DFT results

Formula & System & Method & Remark & Result \\
\hline
SiGe (F-43m) with a substitutional magnesium concentration of 1.5×10²¹ cm⁻³ (6.25% of the germanium sublattice) & ordered-alloy model without spin-orbit coupling, periodic arrangement of neutral dopant atoms, undoped bulk r2SCAN cell dimensions & TASK on r2SCAN geometries & not checked against measurements & conduction valley offset ΔEL from the band edge (undoped host) 0.541 eV \\
Ge-doped GaSb (F-43m, 2.7×10²⁰ cm⁻³, 1.56% of Ga sites substituted) & without spin-orbit coupling, r2SCAN+rVV10 cell size and shape kept as before doping, periodically spaced neutral dopants & LAK on r2SCAN geometries & not checked against measurements & conduction valley offset ΔEL from the band edge (undoped host) 0.129 eV; energy separation of the Δ valley at 0.81 ΓX from the conduction band edge in the undoped material 0.464 eV \\